Computed values

TaIrAl (I4mm) by DFT-LDA -> average DOS within approximately ±0.2 eV of the Fermi level 0.606 states/eV per atom, Fermi velocity averaged over the Fermi surface 4.152 10⁵ m/s
matlockite-type BaClF by HSE12s -> theoretical Eg^dir 6.973 eV
CCuN (P6mm, no. 183) by r2SCAN+D3(BJ) (remark: doubtful: it relaxed to a cell whose proportions differ from the given one's by over 8%; without LO-TO splitting) -> ω_max(Γ) 2260 1/cm
LiPtScSn (F4̄3m, no. 216) by DFT-LDA -> electron effective mass 1.89 m_e
Hf₂N₃W (Immm, no. 71) by PET-MAD-S 1.6 (machine-learned potential) -> average volume per atom 11.1 Å3/atom
Ni₄O₈SiSn (F4̄3m, no. 216), external pressure of 8 GPa by r2SCAN meta-GGA (remark: without LO-TO splitting) -> ω_max(Γ) 805 1/cm
Cu₂GeS₃TeZn (Cm, no. 8) by HISS+SOC -> polycrystalline transverse sound velocity 2.640 km/s, θD^el 320.3 K
S₅SeSn₃ (R3, no. 146) by DFT-LDA -> E_f -0.50 eV/atom